{"compound": "Ti1 Zn1 Zr4", "space_group": "Cmmm", "system": "neutral zirconium vacancy (V_{Zr}) (site 1 of 2), 36-atom cell", "method": "r²SCAN+rVV10", "DOS within ~0.4 eV of E_F [states/eV per atom]": 1.216}